Simulation summary

r2SCAN meta-GGA gives Nb2Ru7Al5 in P2/m, no. 10 a unit-cell parameter a of 6.787 Å, a lattice constant b of 3.077 Å and a length of lattice vector c of 9.515 Å.

DFT (PBEsol) predicts that UNi4Sn in F-43m, no. 216 has a unit-cell parameter a of 6.945 Å. When it is measured, a = 6.984 Å (MgCu4Sn type).

r2SCAN meta-GGA gives a Sc substitutional on Y (site 2 of 2) in Y3GeTe2 in C2/m, no. 12 (1 in 18) a unit-cell parameter a of 7.417 Å, a lattice constant b of 12.84 Å, a length of lattice vector c of 7.499 Å, a mean distance between the dopant and its 6 nearest neighbours of 2.996 Å and a lattice volume change on a per-atom basis of -0.693 %.

r²SCAN+rVV10 predicts that GeAs2Te4 in R-3m, no. 166 has a unit-cell parameter a of 4.084 Å and a length of lattice vector c of 40.35 Å. When it is measured, a = 4.083, c = 40.38 Å (trigonal).

r2SCAN meta-GGA gives Ga substituting for Al (site 3 of 3) in HfNi4Al3 in P4/mmm (1 in 12) a unit-cell parameter a of 4.163 Å, a length of lattice vector c of 5.944 Å, a mean distance between the dopant and its 8 nearest neighbours of 2.508 Å and a lattice volume change on a per-atom basis of 0.115 %.

DFT (PBEsol) predicts that a (10-10) surface slab of SrLa2Cu6 (about 13 Å thick ({11-20} on the underlying hexagonal axes)) has a unit-cell parameter a of 3.853 Å, a lattice constant b of 7.381 Å, an average nearest-neighbor distance ⟨dNN⟩ of 2.644 Å and a geometric thickness (center to center of the outermost atoms) of 10.60 Å.

r2SCAN meta-GGA predicts that HfTiGe in P-62m has a unit-cell parameter a of 7.047 Å, a length of lattice vector c of 3.688 Å, a ρ_calc of 9.391 g/cm^3, an average nearest-neighbor distance ⟨dNN⟩ of 2.673 Å and an average distance between Ti and its 4 nearest neighbours of 2.621 Å.

DFT (PBEsol) gives LiIO3 in P63 a unit-cell parameter a of 5.404 Å, a length of lattice vector c of 5.062 Å, a ρ_calc of 4.717 g/cm^3, an average nearest-neighbor distance ⟨dNN⟩ of 1.881 Å and a minimum interatomic distance of 1.834 Å. As measured, LiIO3 (P63) has a = 5.481 Å and a density of 4.5 g/cm³ (point group 6).